DFT results

Al5P2As2Sb (space group R3m) by MACE-MPA-0 (machine-learned potential) (remark: without LO-TO splitting) => top zone-centre optical mode 436 cm^-1
MgMo₂O₄ (space group Fd3̄m) by PET-OMAD-S (machine-learned potential) => lowest optical-branch frequency at the BZ center (negative for an imaginary mode) -385.6 cm^-1